First-principles data

Q: What does r²SCAN-L give for Rh11PtCr4 (space group I4/mmm, No. 139)?
A: The mean density of states in a window of roughly ±0.4 eV centred on E_F is 1.081 states/eV per atom, the spin polarisation of the electronic states near the Fermi level is 26.91 % and the highest spin magnetic moment among all atomic sites is 2.358 μB.

Task: estimate the r2SCAN meta-GGA result for Sc6Bi3Te2S (space group C2/m).
Answer: mean density of states in a window of roughly ±0.4 eV centred on E_F 0.527 states/eV per atom, shear modulus (VRH average) 39.61 GPa, isotropic Young's modulus in the Voigt–Reuss–Hill (VRH) scheme 99.51 GPa, enthalpy of mixing ΔH_mix from the R-3m end members Sc2BiTe and Sc2BiS 16.83 meV per atom, Poisson's ratio from the Hill-averaged bulk and shear moduli 0.256 and longitudinal sound speed in the polycrystalline material 4.283 km/s

Task: estimate the r²SCAN+SOC result for a neutral Ga_Sn center (site 2 of 2) in Sn2GaPd9 (space group I4mm, No. 107) (periodic cell with 24 atoms).
Answer: mean density of states in a window of roughly ±0.4 eV centred on E_F 0.334 states/eV per atom

Q: What does DFT (PBEsol) give for a Fe_Ni center in Cu3Au-type Ni3Pt (1 out of 24)?
A: The mean density of states in a window of roughly ±0.4 eV centred on E_F is 1.466 states/eV per atom, the spin polarisation of the electronic states near the Fermi level is -44.99 %, the cell spin magnetic moment is 20.09 μB and the highest spin magnetic moment among all atomic sites is 2.866 μB.

Q: What does HSE12s give for a Co_Pd center in PdSrAs (space group P6_3/mmc, No. 194) (1 out of 8) (remark: doubtful)?
A: The mean density of states in a window of roughly ±0.4 eV centred on E_F is 0.244 states/eV per atom.

Task: estimate the r2SCAN meta-GGA result for Ir substituting for Co in LaCo (space group P63/mmc) (1 in 16).
Answer: mean density of states in a window of roughly ±0.4 eV centred on E_F 0.598 states/eV per atom, spin polarisation of the electronic states near the Fermi level 11.28 % and highest spin magnetic moment among all atomic sites 1.147 μB

Task: estimate the SCAN+rVV10 result for a Pb_In center (11-fold site) in In3Ag3Ni4 (space group P-3m1, No. 164) (1 out of 9).
Answer: mean density of states in a window of roughly ±0.4 eV centred on E_F 0.564 states/eV per atom

Q: What does r²SCAN+SOC give for a Ga_Ge center (9-fold site) in Pd6BaGe4 (space group P-6m2, No. 187) (1 out of 12)?
A: The mean density of states in a window of roughly ±0.4 eV centred on E_F is 0.396 states/eV per atom.

Q: What does r²SCAN+rVV10 give for SnAu6Pd (space group P-6m2, No. 187)?
A: The mean density of states in a window of roughly ±0.4 eV centred on E_F is 0.313 states/eV per atom.

Task: estimate the HSEsol result for a Cd_Mg center (next to 3 In, 3 Ir, 4 Mg and 1 Ni) in In2NiIrMg4 (space group P-6m2, No. 187) (1 out of 16).
Answer: mean density of states in a window of roughly ±0.4 eV centred on E_F 0.374 states/eV per atom

Q: What does HSE06 hybrid DFT give for Ga3Sc4Si (space group Pmm2, No. 25)?
A: The mean density of states in a window of roughly ±0.4 eV centred on E_F is 0.546 states/eV per atom.

Task: estimate the r²SCAN+rVV10 result for a neutral Rh vacancy in BaRhAl6 (space group P4/mmm) (32-atom cell).
Answer: mean density of states in a window of roughly ±0.4 eV centred on E_F 0.343 states/eV per atom

Q: What does r2SCAN meta-GGA give for an Au_Fe center (next to 8 Fe) in D03-ordered AlFe3 (1 out of 24)?
A: The mean density of states in a window of roughly ±0.4 eV centred on E_F is 0.774 states/eV per atom, the spin polarisation of the electronic states near the Fermi level is -55.96 % and the highest spin magnetic moment among all atomic sites is 2.688 μB.

Task: estimate the HSE06 hybrid DFT result for Al5AgCoRu3 (space group Cm, No. 8).
Answer: mean density of states in a window of roughly ±0.4 eV centred on E_F 0.221 states/eV per atom, spin polarisation of the electronic states near the Fermi level -1.65 % and highest spin magnetic moment among all atomic sites 2.472 μB

Q: What does r2SCAN meta-GGA give for zeta′-SnAu5?
A: The mean density of states in a window of roughly ±0.4 eV centred on E_F is 0.275 states/eV per atom.

Q: What does OFR2 give for Ru3Mn3V2 (space group R3m, No. 160) (remark: doubtful)?
A: The mean density of states in a window of roughly ±0.4 eV centred on E_F is 0.745 states/eV per atom, the spin polarisation of the electronic states near the Fermi level is 48.60 % and the highest spin magnetic moment among all atomic sites is 3.483 μB.

Task: estimate the DFT-LDA result for TaV2 (space group P63/mmc).
Answer: mean density of states in a window of roughly ±0.4 eV centred on E_F 1.015 states/eV per atom

Q: What does SOGGA give for a Fe_Bi center in Bi2Y3S (space group P-3m1, No. 164) (1 out of 8)?
A: The mean density of states in a window of roughly ±0.4 eV centred on E_F is 0.485 states/eV per atom.

Q: What does SG4 give for a Pb_Bi center in BiCuPd6 (space group P4/mmm, No. 123) (1 out of 4)?
A: The mean density of states in a window of roughly ±0.4 eV centred on E_F is 0.955 states/eV per atom.

Task: estimate the r2SCAN meta-GGA result for Mo4CoNi3Ge4 (space group Pm).
Answer: mean density of states in a window of roughly ±0.4 eV centred on E_F 0.709 states/eV per atom and enthalpy of mixing ΔH_mix from the Pnma end members MoCoGe and MoNiGe 3.871 meV per atom

Q: What does r2SCAN meta-GGA give for a Cu_Fe center in B2 AlFe (1 out of 16) (remark: doubtful)?
A: The mean density of states in a window of roughly ±0.4 eV centred on E_F is 0.838 states/eV per atom, the spin polarisation of the electronic states near the Fermi level is -44.83 %, the cell spin magnetic moment is 11.68 μB and the highest spin magnetic moment among all atomic sites is 2.634 μB.

Q: What does optB86b-vdW give for Bi substituting for Cu in CuCr2Te4 (space group I41/amd) (1 in 4)?
A: The mean density of states in a window of roughly ±0.4 eV centred on E_F is 0.354 states/eV per atom, the spin polarisation of the electronic states near the Fermi level is 47.27 %, the cell spin magnetic moment is 22.46 μB and the highest spin magnetic moment among all atomic sites is 3.075 μB.

Q: What does TM give for a Cd_Pd center in AlPd (space group P2_13, No. 198) (1 out of 32)?
A: The mean density of states in a window of roughly ±0.4 eV centred on E_F is 0.206 states/eV per atom.

Task: estimate the r2SCAN meta-GGA result for a neutral H_i center in Sc8As3Te3Se (space group R-3m, No. 166) (periodic cell with 30 atoms).
Answer: mean density of states in a window of roughly ±0.4 eV centred on E_F 0.535 states/eV per atom